First-principles data

* surface reaction AlCl₂I* → AlClI* + Cl* on the Al-terminated γ-TiAl(110) surface: RPBE//rev-vdW-DF2 (remark: this method puts whole depositions too far uphill) reaction energy (each species adsorbed separately) 0.06 eV
* [Al(C$_{6}$H$_{4}$O$_{2}$)$_{2}$(H$_{2}$O)$_{2}$]⁻ anion in water, octahedral, singlet, ligand bound by 4 phenolic O; ligand, in any protonation state: catecholate: ωB97M-V/SMD//B3LYP-D4 with no outer waters intrinsic atomic orbital charge on Al 1.42 e, mean intrinsic atomic orbital charge per catecholate ligand -1.39 e, mean intrinsic atomic orbital charge per water ligand 0.18 e, intrinsic atomic orbital charge on the most positive H 0.435 e
* β-Si3N4 (P63/m), Si on N's site, charge -1, on the N site with 3 Si at 1.73 to 1.74 Å, atom: N with 3 Si at 1.69 to 1.77 Å, 2.8 Å from the defect: r2SCAN ΔSCF (remark: such values missed their lab check) core-level N 1s binding-energy shift (relative to the same site in the perfect crystal) -1.10 eV, core-level N 1s binding-energy shift (relative to the mean over N's sites in the perfect crystal) -1.00 eV, initial-state part of the N 1s shift (relative to the same site in the perfect crystal) -0.90 eV, final-state (screening) part of the N 1s shift (relative to the same site in the perfect crystal) -0.20 eV
* freestanding (010)-oriented HfO$_{2}$ thin film 6 cation layers thick, cut from the ferroelectric orthorhombic Pca2_1 phase, c-axis polarization, 2 HF added to each side of the slab, in-plane cell area 26 Å²: r2SCAN+rVV10 (remark: not checked against measurements; sensitive to the arrangement of H; the k-mesh can miss a band edge) electron affinity (from the bulk band edge, mean of both faces) 2.88 eV
* dissociative (e,2e) reaction of gas-phase TiF$_{3}$Cl leading to neutral TiF$_{2}$Cl and the F⁺ ion: ωB97M-V//ωB97X-D3(BJ) (remark: not checked against measurements) thermochemical threshold energy at 0 K 22.86 eV
* non-polar orthorhombic (Pbcn) HfO2 with La on 6.25% of the cation sites and compensating vacancies on 1.56% of the O sites, with the dopants filling adjacent cation planes in turn, normal to the polar phase's c axis, stress-free, Hf30La2O63 cell: r²SCAN (remark: not checked against measurements) energy relative to the polar Pca21 phase 20.9 meV per formula unit
* the gas-phase dissociation WF3(OH)⁻ → WF3 + OH⁻: ωB97M-V//ωB97X-D3(BJ) (remark: not checked against measurements; a ground state's spin is unsure) dissociation energy at 0 K 4.47 eV
* bare TiN(100) versus amorphous SiO$_{2}$ with 4.1 OH per nm², initial uptake of bis(ethylbenzene)molybdenum after the inhibitor 3-hexyne (100 Pa; a layer with a one-molecule gap in each cell wherever it stays), P$_{prec}$ = 10 Pa: transition-state theory on optB88-vdW//r2SCAN+rVV10 (no better than guessing on published processes) (remark: r2SCAN+rVV10 missed its lab check on sticking probabilities; first steps on ideal surfaces, not a film's selectivity; one patch of a glass that a learned potential made; the limits are for a further step that takes 1 s or no time; the slab has a lower form; this approach missed its lab check on selectivity; uptake on SiO2 is rough; uptake on TiN(100) is rough) lower limit of log10 of the uptake rate on TiN(100) over that on SiO2 (150 °C) -8.6, lower limit of log10 of the uptake rate on TiN(100) over that on SiO2 (250 °C) -6.0, lower limit of log10 of the uptake rate on TiN(100) over that on SiO2 (350 °C) -5.0, upper limit of log10 of the uptake rate on TiN(100) over that on SiO2 (150 °C) -5.4, upper limit of log10 of the uptake rate on TiN(100) over that on SiO2 (250 °C) -1.7, upper limit of log10 of the uptake rate on TiN(100) over that on SiO2 (350 °C) 0.8
* 180° domain wall on the (10-10) plane in wurtzite Al$_{0.917}$La$_{0.083}$N, zigzag IDB*, single disorder realization, 216 sites: r2SCAN+rVV10 (remark: not checked against measurements) wall energy 167 mJ/m², mean barrier for the wall to move one step, held flat 562 mJ/m²
* antipolar orthorhombic (Pbca) Hf0.5Zr0.5O2 with Y on 6.25% of the cation sites and compensating vacancies on 1.56% of the O sites, clamped to the polar phase's (001) plane at -1% biaxial strain, in its own lowest orientation, one quasi-random Hf15Zr15Y2O63 cell: r2SCAN+rVV10 volume per cation site 33.35 Å³, mean in-plane stress (positive if tensile) -3.1 GPa
* rock-salt MgO, complex of hydrogen at an interstitial site and hydrogen at an interstitial site, charge -1, spin 1/2, about D2h symmetry, nucleus: O with 6 Mg at 2.05 to 2.19 Å and 1 H at 2.21 Å, 2.21 Å from the atom with the most spin, mean of 4 alike: HSE06 (remark: this charge is never the stable one) isotropic ¹⁷O hyperfine coupling a -52.9 MHz, axial ¹⁷O hyperfine coupling b (A∥ = a + 2b) -7.53 MHz, quadrupole coupling eQVzz/h of ¹⁷O 0.62 MHz, field-gradient asymmetry η 0.17, net spin on the atom (in its Voronoi cell) 0.046 electrons, net s spin on the atom (in its PAW sphere) 0.006 electrons
* PF3 adsorbed on Rh(111) precovered with 2.0 CN per nm², 1.01 nm² cell: RPBE//rev-vdW-DF2 (remark: the same calculation in rev-vdW-DF2 missed its lab check on clean surfaces) adsorption energy (negative if bound) -1.13 eV, change in adsorption energy from the clean surface (positive if weaker) 0.07 eV